Simulation summary

aluminum in Fm-3m, (111) cleavage through a layer of substitutional La on Al sites, 3.63 La per nm² or 1 per 4 primitive cells of the plane, neutral cell, cut between atomic planes 2.30 Å apart by PBEsol on rescaled r2SCAN geometries (remark: the same calculation in r2SCAN missed its lab check; the guests by themselves already part the crystal) -> relaxed ΔW_sep per La atom (bulk-to-surface E_seg, negative if embrittling) -1.30 eV, relative change in relaxed W_sep vs. the pure crystal -38.3 %